the Cu2Sr3Ge3 (010) surface (No. 63) (slab thickness = 11.4 Å) was studied in r2SCAN, where its E_vac − EF equals 3.1 eV.
A (100) slab of Co2IrHf2 (around 10 Å in thickness, indices relative to the ordered structure's axes) was studied in HSE06 (remark: doubtful), where its E_vac − EF equals 3.3 eV.
Within HSE06, a neutral Se-on-P antisite in a sheet of ZnPSeS2 (30-atom simulation cell) (remark: doubtful: the cell, or its vacuum, may be too small for this result) is found to have an E_vac − EF of 5.4 eV.
Within r²SCAN+SOC, the YSi2 (10-11) surface (No. 191) (slab thickness = 7.8 Å) is found to have an E_vac − EF of 4.1 eV. As measured, YSi2 (phase not stated) has a work function of 3.48 eV (thermionic emission).
The (100) surface of LaPdNiGe2 (P4/nmm) (8.4 Å film) was studied in optB88-vdW, where its E_vac − EF equals 3.8 eV.
The (101) surface of Ti5In4Al (P4/mmm) (5.8 Å film) was studied in HSEsol, where its E_vac − EF equals 3.5 eV.
Within r2SCAN, the (0001) surface of Sc2Pd2Sn (R-3m) (9.8 Å film) is found to have an E_vac − EF of 3.0 eV.
Within LDA, the Al2AgAu2La (10-10) surface (No. 164) (slab thickness = 11.5 Å) is found to have an E_vac − EF of 4.5 eV.
Within r2SCAN, the Al2Ga2Eu (100) surface (No. 139) (slab thickness = 8.4 Å) is found to have an E_vac − EF of 3.9 eV.
The (11-20) surface of ScZrP2 (R-3m) (9.2 Å film) was studied in HSE06, where its E_vac − EF equals 3.8 eV.
the half-Heusler GaLiSi (110) surface (slab thickness = 10.3 Å) was studied in r2SCAN (remark: doubtful), where its E_vac − EF equals 4.2 eV.
Within r2SCAN, the Ag2Pd (001) surface (No. 62) (slab thickness = 9.1 Å) (remark: doubtful) is found to have an E_vac − EF of 4.5 eV.
The (110) surface of LaRhGe (I41md) (4.6 Å film) was studied in BEEF-vdW, where its E_vac − EF equals 3.3 eV.
A (0001) film of La2Pd6P (about 11 Å thick (on the ordered crystal's own axes), with Pt for the outermost Pd) was studied in WC, where its E_vac − EF equals 4.5 eV.
Within PBEsol, a (110) slab of RhTa8 (≈14 Å thick, Ta → V substitution at the outermost Ta sites) is found to have an E_vac − EF of 4.4 eV.
the Mo2NbTiN4 (11-20) surface (No. 187) (slab thickness = 7.1 Å) was studied in HISS, where its E_vac − EF equals 3.8 eV.
the SnInAu (110) surface (No. 216) (slab thickness = 9.3 Å) was studied in SCAN+rVV10 (remark: doubtful), where its E_vac − EF equals 4.4 eV.
the Al2Zn4Sc3 (001) surface (No. 12) (slab thickness = 14.5 Å) was studied in PBEsol, where its E_vac − EF equals 3.9 eV.
A (001) slab of Ag2Pd3Pt (approximately 8 Å thick, indexed in the ordered unit cell, with Cd on the outermost Ag sites) was studied in HSE06, where its E_vac − EF equals 4.4 eV.
Within r2SCAN, the (100) surface of YNbN2 (Pnma) (14.0 Å film) is found to have an E_vac − EF of 3.8 eV.
The (110) surface of FeRhPd (P4/nmm) (5.7 Å film) was studied in r2SCAN, where its E_vac − EF equals 4.7 eV.
Within PBEsol, the Al4CuAg (11-20) surface (No. 156) (slab thickness = 5.7 Å) (remark: doubtful: the cells may differ in a second way, such as a distortion that only some of them made, so their differences needn't come from the stated change) is found to have an E_vac − EF of 4.3 eV.
the In6Ti5Hf (001) surface (No. 71) (slab thickness = 6.3 Å) was studied in HSE12, where its E_vac − EF equals 4.3 eV.
Within MS-B86bl, the GaInHf4N2 (11-20) surface (No. 187) (slab thickness = 8.0 Å) is found to have an E_vac − EF of 3.2 eV.